DFT results

Compound & System & Functional & Remark & Result \\
\hline
CH$_3$CH on the Al-terminated (10-11) surface of Ni$_2$Al$_3$ & - & rev-vdW-DF2 & - & net Bader charge of the adsorbate -1.31 e; work-function difference between the surface with and without the adsorbate, one adsorbate per 1.21 nm² 0.11 eV; highest-frequency harmonic mode of the adsorbate 2941 cm-1 \\
atomic Si adsorbed on Co/Si-terminated CoSi(100) precovered with 13.7 Si per nm² & A = 1.17 nm² & rev-vdW-DF2 & the surface itself rearranges & net Bader charge of the adsorbate 0.04 e; ΔΦ$_{ads}$ 0.03 eV; highest-frequency harmonic mode of the adsorbate 257 cm-1 \\
SiCl$_2$ adsorbed on (112)-oriented, Si-terminated tetragonal WSi$_2$ after prior adsorption of 4.8 N atoms/nm² & A = 1.24 nm² & rev-vdW-DF2 & the surface itself rearranges; the layer has a lower arrangement that the search missed & net Bader charge of the adsorbate -0.22 e; ΔΦ$_{ads}$ 0.27 eV; highest-frequency harmonic mode of the adsorbate 487 cm-1 \\
C2 adsorbed on Al/Cu-terminated η2-CuAl(001) (axes b < c < a) & - & rev-vdW-DF2 & - & net Bader charge of the adsorbate -1.65 e; work-function difference between the surface with and without the adsorbate, one adsorbate per 1.23 nm² 0.19 eV; highest-frequency harmonic mode of the adsorbate 1788 cm-1 \\
SiH3CH3 adsorbed on Si-terminated MnP-type RhSi(011) (axes b < a < c) precovered with 8.8 CH3 per nm² & A = 1.58 nm² & rev-vdW-DF2 & the layer rearranges into a lower form than its reference; the search may have missed a lower arrangement of the layer & net Bader charge of the adsorbate 0.00 e; ΔΦ$_{ads}$ 0.04 eV; highest-frequency harmonic mode of the adsorbate 3028 cm-1 \\
Rh(CF$_3$C(O)CC(CF$_3$)O) adsorbate on the Rh(100) slab & - & rev-vdW-DF2 & a bond is so stretched that an adsorbate may be little more than its pieces; a ligand is bound by another atom than usual & net Bader charge of the adsorbate -1.12 e; work-function difference between the surface with and without the adsorbate, one adsorbate per 1.82 nm² 0.07 eV; highest-frequency harmonic mode of the adsorbate 1477 cm-1 \\
Mo((CH3)3CN)2Cl2 adsorbed on Mo(110) precovered with 5.7 CH3 per nm² & A = 1.75 nm² & rev-vdW-DF2 & a ligand has nearly left the adsorbed molecule & net Bader charge of the adsorbate -1.62 e; ΔΦ$_{ads}$ 0.25 eV; highest-frequency harmonic mode of the adsorbate 3081 cm-1 \\
atomic O adsorbed on Ru/Si-terminated CsCl-type RuSi(110) precovered with 12.3 Si per nm² & A = 0.97 nm² & rev-vdW-DF2 & - & net Bader charge of the adsorbate -1.63 e; ΔΦ$_{ads}$ 0.01 eV; highest-frequency harmonic mode of the adsorbate 711 cm-1 \\